| crystal | symmetry | system | theory | result | measured |
|---|---|---|---|---|---|
| AlGaSnO₅ | P2/m | - | SevenNet-l3i5 (machine-learned potential) | Hill-averaged shear modulus G_H 69.82 GPa; E_Hill 181.3 GPa; Hill-averaged Poisson ratio 0.298; polycrystalline longitudinal sound velocity 6.804 km/s; transverse sound velocity v_t of the polycrystalline aggregate 3.649 km/s; Θ_D (elastic) 534.5 K | - |
| Cd3HgTe4 | Cm | -1% biaxial strain in the (100) plane | HSE06@PBE | theoretical direct band gap 1.023 eV | Cd0.75Hg0.25Te (alloy, F-43m): optical gap = 1.15 eV (film, electrodeposited as x = 0.72, annealed at 300 C with Hg loss, optical absorption) |
| CuBiAsCl | R3m | at 1 GPa | RPBE | volume 30.1 Å^3/atom | - |
| ordered ZrSSe₀.₂₅Te₀.₇₅ | R3m | - | DFT (PBEsol) | volume 26.3 Å^3/atom | - |